{"compound": "Ga₂Al₂BAs₅", "space_group": "#160", "system": "(101̄0)-plane biaxial strain: +1%", "method": "r2SCAN50", "theoretical band gap [eV]": 3.0}